DFT results

ordered Ba0.5Sr0.5InN in Imma was studied in AM05 (remark: doubtful: it includes the strain energy of another functional's geometry), where its formation energy referenced to the P4/nmm phases of SrInN and BaInN equals 15.07 meV/atom.